We ran MS-B86bl on Au substituting for Mg in Mg2AgInSe4 in I-42m (10% Au) and found that its theoretical widest gap near the Fermi level is 0.919 eV and its theoretical gap between filled and empty levels is 0.130 eV.

We ran DD-r2SCANH on a neutral P vacancy (site 1 of 2) in Rb2P3 in Fmmm, #69 (30-atom simulation cell) (remark: doubtful) and found that its theoretical widest gap near the Fermi level is 1.382 eV.

We ran HSE on Mg2Cd3SSe4 in Cm, #8 and found that its theoretical widest gap near the Fermi level is 2.035 eV and its theoretical gap between filled and empty levels is 2.035 eV.

When a Hf-for-Ti substitution (site 3 of 3) in Ti3SiO8 in Pm, #6 (sublattice concentration 1/6) is calculated with HSE, the theoretical widest gap near the Fermi level is 4.344 eV and the theoretical gap between filled and empty levels is 4.344 eV.

When Ca3Sb2S4Te2 in C2/m is calculated with r2SCAN+D3(BJ), the theoretical widest gap near the Fermi level is 1.325 eV and the theoretical gap between filled and empty levels is 1.325 eV.

We ran HSE on a Ge-for-As substitution in Al5P3AsSb in R3m, #160 (sublattice concentration 1/4) (remark: doubtful) and found that its theoretical widest gap near the Fermi level is 0.723 eV, its net spin moment of the cell is 0.000 μB and its largest spin moment on one atom is 0.000 μB.

When a neutral Cs vacancy (next to 4 Cs, 3 Cu, 4 Rb and 3 Sb) in Cs3Rb2CuSb2 in R-3m, #166 (32-atom simulation cell) is calculated with PBEsol+D3 (remark: doubtful: the moment doesn't fit the electron count, so bands are partly filled on this k-mesh), the theoretical widest gap near the Fermi level is 0.803 eV and the theoretical gap between filled and empty levels is 0.000 eV.

We ran HSE on a Sb-for-Mg substitution (site 1 of 2) in MgS2O7 in P-1, #2 (Sb doping level: 25%) and found that its theoretical widest gap near the Fermi level is 2.734 eV, its theoretical gap between filled and empty levels is 2.324 eV and its net spin moment of the cell is 1 μB.

When a neutral Si vacancy (site 2 of 2) in BaSr2Mn2Si4O14 in C2 (46-atom cell) is calculated with DD-PBE0 (remark: doubtful), the theoretical widest gap near the Fermi level is 3.026 eV, the theoretical gap between filled and empty levels is 3.026 eV, the net spin moment of the cell is 12 μB and the largest spin moment on one atom is 3.465 μB.

We ran PBEsol+D3 on ordered Mg0.25Cd0.75Te in Cm, #8 and found that its theoretical widest gap near the Fermi level is 1.058 eV and its theoretical gap between filled and empty levels is 1.058 eV.

When a Pb-for-Al substitution in CNAS (Ca3Al3Si2NbO14) (sublattice concentration 1/6) is calculated with RS-DDH, the theoretical widest gap near the Fermi level is 2.349 eV, the theoretical gap between filled and empty levels is 2.318 eV, the net spin moment of the cell is 1 μB and the largest spin moment on one atom is 0.204 μB.

When CaZn7O8 in P3m1, #156 is calculated with HSE, the theoretical widest gap near the Fermi level is 2.782 eV and the theoretical gap between filled and empty levels is 2.782 eV.